compound & space group & system & method & remark & result \\
\hline
interstitial H in amorphous Ga-Zn oxide (Ga:Zn = 1:1) & - & charge +1, as a hydroxyl whose O is bonded to Ga at 1.89 Å, Ga at 1.92 Å, with the next O 1.96 Å from H & DFT (r2SCAN) & a learned potential made the glass; this method's wavenumbers just missed their lab check & harmonic wavenumber of the O–H stretching mode 3415 cm-1; d(O–H) 0.982 Å; H Bader charge 0.62 e \\
TaP & I41md & free-standing 2.28 nm thick (001) film, 16 atomic layers, unlike faces with the top one Ta-terminated, 300 K, current along the more conductive in-plane <100> axis & PBEsol on rescaled r2SCAN geometries & not checked against measurements; functionals differ widely on its moments & ballistic conductance per width G/W at -0.2 eV relative to the Fermi level 13.8 G₀/nm; ballistic conductance per width G/W at -0.1 eV relative to the Fermi level 13.4 G₀/nm; ballistic conductance per width G/W at +0.1 eV relative to the Fermi level 9.90 G₀/nm; ballistic conductance per width G/W at +0.2 eV relative to the Fermi level 7.93 G₀/nm \\
Ir-substituting Al at the [001] symmetric tilt Σ5 (310) grain boundary in CsCl-type IrAl & - & substituting on the most open Ir site, one antisite atom per 0.85 nm² & DFT (r2SCAN) & not checked against measurements & E_seg relative to a substitutional site in bulk IrAl (negative if bound) -1.30 eV \\
tetragonal (P42/nmc) HfO2 with Yb on 6.25% of the cation sites and compensating vacancies on 1.56% of the O sites & - & stress-free, one quasi-random Hf30Yb2O63 cell & r2SCAN+rVV10 & - & average transverse effective charge Z*T of Yb 3.93 e; average transverse effective charge Z*T of Hf 5.25 e; average transverse effective charge Z*T of O -2.63 e \\
4H-CSi & - & Mo(C), 4H, neutral Mo_C(h), relaxed off-center, Mo_i–V_C-like, isotropic average & r2SCAN + T-matrix and Boltzmann transport & this method missed its lab check & defect density required to reduce the lattice thermal conductivity by 10% at 300 K 1.5e+18 cm⁻³; defect density required to reduce the lattice thermal conductivity by 50% at 300 K 2.9e+19 cm⁻³ \\
breakdown of Ti(HF)NF3 already adsorbed on N/Ti-terminated TiN(100) into TiNF3* and HF* & - & - & optB88-vdW//rev-vdW-DF2 & the same calculation in rev-vdW-DF2 missed its lab check; freeing the products takes more than this barrier; a reactant or product has no intact minimum & activation barrier relative to the adsorbed reactant 0.37 eV \\
gas-phase reaction MoMeF5 → MoF5 + Me & - & - & r2SCAN-D4//PBE0-D3(BJ) & - & bond-breaking enthalpy at 298 K 125.5 kJ/mol \\
near-interfacial V_O defect containing 2 added H atoms, a-SiO2 on a-InGaZnO4 & - & within non-crystalline SiO2, 0.3 Å from interface no. 1 & DFT (r2SCAN) & one site in one model; a nearby site is lower; a lower state of another sort isn't counted; the passivant doesn't stay bonded at the defect; its depth differs with its charge; not checked against measurements & binding energy of 2 H relative to free atoms (positive = bound), with the Fermi level at the valence band maximum of amorphous InGaZnO4 7.76 eV \\
yttrium interstitial in amorphous Si3N4 & - & in charge state +2, EF = (E_VBM + E_CBM)/2, averaged over the most favourable site per cell & DFT (r2SCAN) & not checked against measurements; a learned potential made the glass; the guest binds to a flaw of the glass in some cells; charge or spin leaves the guest in some cells; an electronic state is unsure; the glass settled further in some cells & solution energy with respect to elemental bulk Y -0.63 eV; insertion energy relative to an isolated Y atom -4.74 eV \\
one Na atom on free-standing monolayer 1H-NbS2 with one S vacancy in the upper face & - & - & r2SCAN+rVV10 on rev-vdW-DF2 geometries & not checked against measurements; noisy, as this method makes the sheet falsely magnetic & crossing barrier from the upper face to the lower face, with the landed adatom as initial state 4.41 eV; penetration barrier from below, relative to the landing site 4.59 eV \\
Ni-substituting P at the [001] symmetric tilt Σ5 (310) grain boundary in CsCl-type NiAl & - & one impurity atom per 0.78 nm² & DFT (r2SCAN) & not checked against measurements; the host has moments that may be an artifact & Rice-Wang embrittlement energy per solute atom, signed negative for embrittlers and positive for cohesion enhancers, solute at its lowest-energy site on either fracture surface -1.41 eV; change in ideal work of separation per area, solute in its most stable free-surface site on either side -0.29 J m⁻²; surface segregation energy from a substitutional site in bulk NiAl, solute at its most stable site on either fracture surface (negative if bound) -3.57 eV \\
reaction AsHF(g) + e⁻ → AsF(g) + H⁻(g) & - & - & CCSD(T)//ωB97X-D3(BJ) & not checked against measurements & thermodynamic threshold energy at 0 K 2.04 eV \\
wurtzite AlN & P63mc & N(Al), charge -2, spin 1, about Cs symmetry, nucleus: N with 1 N at 1.33 Å and 3 Al at 1.92 to 1.93 Å, 1.33 Å from the atom with the most spin & hybrid DFT (HSE06) & - & smallest-magnitude principal value of the ¹⁴N hyperfine tensor 2.40 MHz; intermediate-magnitude principal value of the ¹⁴N hyperfine tensor 4.75 MHz; principal ¹⁴N hyperfine coupling constant of largest magnitude -7.98 MHz; part of the ¹⁴N hyperfine constant a_iso due to core-electron spin polarization -7.40 MHz \\
gaseous PbO & - & name: lead monoxide & binary-encounter-Bethe (BEB) theory on Hartree-Fock orbitals with an ωB97M-V threshold & not checked against measurements; its ionization threshold is unsure; too low, as an outer core shell is left out & total electron-impact ionization cross section at 10 eV 0.0952 Å²; total electron-impact ionization cross section at 12 eV 0.687 Å²; total electron-impact ionization cross section at 15 eV 1.61 Å²; total electron-impact ionization cross section at 20 eV 2.96 Å²; total electron-impact ionization cross section at 30 eV 4.60 Å²; total electron-impact ionization cross section at 50 eV 5.77 Å² \\
bare TiN(100) surface relative to an amorphous Si3N4 surface with NH2 and NH densities of 4.3 and 4.3 nm⁻² & - & initial uptake of tricarbonyl(trimethylenemethane)ruthenium after the inhibitor 3-hexyne (100 Pa; a full layer wherever it stays), at 10 Pa precursor & transition-state theory on rev-vdW-DF2//r2SCAN+rVV10 (no better than guessing on published processes) & this method missed its lab check on sticking probabilities; first steps on ideal surfaces, not a film's selectivity; one patch of a glass that a learned potential made; the limits are for a further step that takes 1 s or no time; the slab has a lower form; this approach missed its lab check on selectivity; uptake on TiN(100) is rough & lower limit of log10 of the uptake rate on TiN(100) over that on Si3N4 at 150 °C 3.8; lower limit of log10 of the uptake rate on TiN(100) over that on Si3N4 at 250 °C 0.6; lower limit of log10 of the uptake rate on TiN(100) over that on Si3N4 at 350 °C -15.1; upper limit of the base-10 logarithm of the uptake rate on TiN(100) relative to Si3N4 at 150 °C 13.7; upper limit of the base-10 logarithm of the uptake rate on TiN(100) relative to Si3N4 at 250 °C 12.0; upper limit of the base-10 logarithm of the uptake rate on TiN(100) relative to Si3N4 at 350 °C -5.3 \\
W (110), bare & - & Mo(CO)6 adsorbed on a full inhibitor layer of trimethylamine (bound by NMe3 → C3H8N* + ½ H2; 3.4 per nm²), surface cell area 1.48 nm² & transition-state theory on r2SCAN+rVV10 & not checked against measurements; with estimated vibrations & Arrhenius activation energy of molecular desorption at 250 °C 0.38 eV; base-10 logarithm of the Arrhenius A factor for non-dissociative desorption in s⁻¹ at 250 °C 16.4; log10 of the rate coefficient for molecular desorption in s⁻¹ at 150 °C 11.8; log10 of the rate coefficient for molecular desorption in s⁻¹ at 250 °C 12.7 \\
gas-phase dissociation Ni(OH)(Me-amd)⁻ → Ni(OH)⁻ + Me-amd & - & Me-amd: N,N'-dimethylacetamidinato & ωB97M-V//ωB97X-D3(BJ) & not checked against measurements; the double hybrid and the other functionals disagree; a ground state's spin is unsure & dissociation energy at 0 K 3.52 eV \\
In-Ga-Zn oxide (amorphous, 1:1:2 metal atomic ratio) & - & Zn atom (bonded to 4 O; 2.47 Å from the defect) at an O vacancy holding two H (charge +2; as one H on metal and a hydroxyl; the missing O was bonded to 2 In and 2 Zn; nearest metals Zn at 1.8 Å, In at 2.1 Å, In at 2.4 Å, Zn at 3.0 Å and Ga at 3.4 Å) & DFT (r2SCAN) & not checked against measurements; a learned potential made the glass; without the cell's charged background, about 0.2 eV higher per unit of positive charge; with the core hole its sign may differ & Zn 1s XPS binding energy shift (initial-state approximation) referenced to the mean of all Zn sites in the defect-free film -0.41 eV; Zn 1s BE shift (initial state only, same atom, defective minus pristine) 0.13 eV \\
In-Ga-Zn oxide (amorphous, 10:1:1 metal atomic ratio) & - & 6 Ga atoms, quenched, defect-free, sample ID 1 & DFT (r2SCAN) & not checked against measurements; a learned potential made the glass & initial-state σ(ΔEB) of Ga 1s across atoms 0.21 eV; most negative Ga 1s core-level binding-energy shift from the average (initial-state approximation) -0.21 eV; max. initial-state Ga 1s BE shift (vs. the mean of these Ga atoms) 0.44 eV \\
perovskite-phase SrSnO3 & - & single-domain Pnma film, (001) epitaxy, isotropic in-plane strain +2%, pseudocubic b ≥ a, lattice vectors held fixed, 0 K & DFT (PBEsol) & not checked against measurements & effective dielectric constant perpendicular to the film plane over a ±1 MV/cm field range 17.0; P_ind normal to the film (E = 1 MV/cm) 1.42 μC cm⁻²; stored energy density at an out-of-plane field of 1 MV/cm 0.70 J/cm³ \\
decomposition of adsorbed CCHCO to adsorbed CHC and adsorbed CO on the Ir(111) surface & - & - & harmonic transition-state theory on r2SCAN+rVV10//rev-vdW-DF2 & the same calculation in rev-vdW-DF2 missed its lab check on barriers & log10(kf/s⁻¹) at 200 °C 7.0; log10(kf/s⁻¹) at 300 °C 8.2; log10(kf/s⁻¹) at 400 °C 9.0; log10 of the site-normalized backward rate constant in s⁻¹ at unit coverages, 300 °C 1.4 \\
Si2Ti & Fddd & solute Pd atoms, rich conditions defined by equilibrium with the elemental solids or by vacancy formation energies falling to zero, other intermetallic or compound phases disregarded & RPBE on r2SCAN geometries & not checked against measurements & equilibrium activation energy for diffusion by the interstitial mechanism, relative to its most stable site (Ti-rich limit) 2.61 eV; equilibrium activation energy for diffusion by the interstitial mechanism, relative to its most stable site (Si-rich limit) 2.92 eV \\
In-Ga-Zn oxide (amorphous, 3:1:1 metal atomic ratio) & - & O atom (bonded to 2 In and 1 Ga; 3.39 Å from the defect) at interstitial H (charge -1; as a hydroxyl; nearest metals In at 2.7 Å, In at 2.7 Å, In at 2.9 Å, In at 3.0 Å and Ga at 3.0 Å) & HSE06 on r2SCAN geometries & such values missed their lab check; a learned potential made the glass; metals trap two of the electrons, and in HSE06 such forms are almost never as stable as charge +1 & ¹⁷O C_Q 4.46 MHz \\
amorphous-phase InGaZnO4 & - & O atom (bonded to 2 In and 2 Zn; 3.15 Å from the defect) at an O vacancy holding two H (charge +2; as one H on metal and a hydroxyl; the missing O was bonded to 1 In, 1 Ga and 1 Zn; nearest metals Zn at 1.9 Å, Ga at 2.0 Å, In at 2.5 Å, Ga at 2.7 Å and Ga at 3.1 Å) & DFT (r2SCAN) & not checked against measurements; a learned potential made the glass; without the cell's charged background, about 0.2 eV higher per unit of positive charge; with the core hole its sign may differ & O 1s XPS binding energy shift (initial-state approximation) referenced to the mean of all O sites in the defect-free film 0.48 eV; O 1s BE shift (initial state only, same atom, defective minus pristine) -0.02 eV \\
In-Ga-Zn oxide (amorphous, 2:3:1 metal atomic ratio) & - & Ga atom (bonded to 4 O; 2.65 Å from the defect) at interstitial H (charge -1; as a hydroxyl; nearest metals Ga at 2.5 Å, Ga at 2.7 Å, In at 2.8 Å, In at 3.0 Å and Ga at 3.2 Å) & LAK on r2SCAN geometries & such values missed their lab check; a learned potential made the glass; it may ionize in a larger cell; metals trap two of the electrons, and in HSE06 such forms are almost never as stable as charge +1 & nuclear quadrupole coupling constant C_Q of ⁷¹Ga 16.5 MHz \\
Hf0.5Zr0.5O2 in the monoclinic P21/c phase with cation-site fractions of 3.12% La and 3.12% Al and a compensating O-site vacancy fraction of 1.56% & - & 0 GPa, Hf15Zr15LaAlO63 quasirandom supercell, single configuration & DFT (r2SCAN) & - & average clamped static dielectric constant 19.6; lowest principal low-frequency permittivity at constant strain, electronic plus ionic 16.6; middle principal static relative permittivity at fixed strain 20.6; largest principal low-frequency dielectric constant, clamped (fixed strain) 21.5 \\
the reaction C2H2* → CHC* + H* on Si-terminated IrSi(011) (axes b < a < c) & - & - & r2SCAN+rVV10//rev-vdW-DF2 & the same calculation in rev-vdW-DF2 missed its lab check & activation barrier relative to the adsorbed reactant 1.47 eV; energy of the activated complex relative to the reactant in the gas phase -1.13 eV \\
CaPdSn & Pnma & r²SCAN meta-GGA geometry, axes labelled c, a, b from longest to shortest & r2SCAN + spin-orbit coupling & - & Sharvin conductance per unit area through the (111) plane 0.382 ×10¹⁵ S/m² \\
HCl adsorbed on bare GaSb(110) & - & coverage 0.63 per nm², intact & HSE06-D3//r2SCAN+rVV10 & the same calculation in r2SCAN+rVV10 missed its lab check & adsorption energy E_ads (negative = exothermic) -0.51 eV \\
amorphous In-Zn oxide (In:Zn = 1:3) & - & O atom (of a hydroxyl; neighbours Zn at 2.04 Å (which has 5 O), Zn at 2.10 Å (4 O), In at 2.32 Å (6 O); H at 0.970 Å; 0.97 Å from the defect) at interstitial H (charge +1; as a hydroxyl; nearest metals Zn at 2.4 Å, Zn at 2.4 Å, Zn at 2.4 Å, In at 2.5 Å and In at 2.7 Å) & DFT (r2SCAN) & not checked against measurements; a learned potential made the glass; without the cell's charged background, about 0.2 eV higher per unit of positive charge; with the core hole its sign may differ & O 1s XPS binding energy shift (initial-state approximation) referenced to the mean of all O sites in the defect-free film 0.78 eV; O 1s BE shift (initial state only, same atom, defective minus pristine) 1.31 eV \\
amorphous Ga-Zn mixed oxide with a molar Ga-to-Zn ratio of 5:1 & - & Ga atom (neighbours O at 1.85, 1.88 and 1.89 Å; nearest metal Zn at 2.91 Å; 1.8 Å from the defect) with the most spin in its sphere at an O vacancy (charge +1; the missing O was bonded to 2 Ga and 2 Zn; nearest metals Ga at 1.8 Å, Zn at 2.0 Å, Zn at 2.2 Å, Ga at 2.3 Å and Ga at 3.2 Å) & HSE06 on r2SCAN geometries & not checked against measurements; a learned potential made the glass; this method's Ga and In couplings were 30 to 70% too small in two measured radicals; the isotropic part lacks core polarization; this form is never the stable one in HSE06 & Fermi contact term of the ⁶⁹Ga nucleus 2603 MHz; principal value of A(⁶⁹Ga) with the smallest magnitude 2537 MHz; intermediate-magnitude principal value of the ⁶⁹Ga hyperfine tensor 2541 MHz; ⁶⁹Ga hyperfine tensor eigenvalue of greatest magnitude 2732 MHz \\
O-atom loss on electron ionization of gaseous WOF4(AsH3) (products: WF4(AsH3)⁺ + O + 2 e⁻) & - & - & r2SCAN-D4//ωB97X-D3(BJ) & not checked against measurements & thermodynamic threshold energy at 0 K 15.00 eV \\